Calculated properties

DFT-HSE06 run on 3C-SiC (space group F-43m), C on Si's site next to C on Si's site, 3C polytype, charge +1, spin 1/2, about Cs symmetry, nucleus: Si with 4 C at 1.88 to 1.92 Å, 4.3 Å from the atom with the most spin (remark: the isotropic part lacks core polarization) finished: ²⁹Si A-tensor principal component of least magnitude = -10.9 MHz, middle principal silicon-29 HFC value by magnitude = -11.2 MHz, ²⁹Si A-tensor eigenvalue of greatest magnitude = -17.1 MHz